formula; system; functional; remark; result
amorphous Al2O3 surface bearing 7.2 OH groups per nm²; "reaction O-H* + MoO2Cl2 → O-MoO2Cl* + HCl at a full inhibitor layer of (diethylamino)trimethylsilane (bound by SiMe3(NEt2) + H* → SiC3H9* + C4H11N; 2.7 per nm²), 1.11 nm² supercell"; r²SCAN+rVV10; "one patch of a glass that a learned potential made; the slab has a lower form"; "Bader charge on the reacting O atom in the transition state -1.33 e; Bader charge on the reacting H atom in the transition state 0.48 e; Bader charge on the reacting Mo atom in the transition state 2.56 e; Bader charge on the reacting Cl atom in the transition state -0.53 e"
methylated amorphous SiO2 (a model of SiOCH), with 2.8 Si-CH3 and 1.4 OH per nm²; "reaction [C4H10O3P]* + Ru(tmm)(CO)3 → [C4H10O3P]Ru(tmm)(CO)2* + CO (Ru(tmm)(CO)3 = tricarbonyl(trimethylenemethane)ruthenium) at a full inhibitor layer of butylphosphonic acid (bound by BuPO3H2 + OH* → PC4H10O3* + H2O; 0.7 per nm²), 1.45 nm² cell"; r²SCAN+rVV10; "an unconfirmed saddle; one patch of a glass that a learned potential made; the slab may have a lower form"; "Bader charge on the reacting O atom in the transition state -1.51 e; Bader charge on the reacting Ru atom in the transition state 0.90 e; Bader charge on the reacting C atom in the transition state 1.06 e"
adsorbate-free amorphous HfO2; "etch step *HfF3 + HF(g) → *HfF3-F + H (on 1 O) (HF splitting its H-F bond; once the site has reacted with 3 HF), 1.19 nm² surface cell"; r²SCAN+rVV10; one patch of a glass that a learned potential made; "Bader charge on the reacting O atom in the transition state -1.36 e; Bader charge on the reacting Hf atom in the transition state 2.83 e; Bader charge on the reacting F atom in the transition state -0.77 e; Bader charge on the reacting H atom in the transition state 0.72 e"